First-principles data

compound	system	functional	remark	(0/−1) level's depth below the conduction band minimum [eV]	(−1/−2) level's depth below the conduction band minimum [eV]	(0/−1) level relative to the valence band maximum [eV]	(−1/−2) level relative to the valence band maximum [eV]
O interstitial defect in amorphous InGaZnO4	site hosting a peroxide anion at net defect charge 0, cation–O distances 1.94 Å (Ga) and 2.21 Å (In) for one atom, 2.10 Å (In) and 2.17 Å (Zn) for the other	DD-PBE0	a learned potential made the glass; not checked against measurements, and a related check on crystals missed; a single hole may be bound too weakly; one site in one model	1.26	2.06	2.07	1.27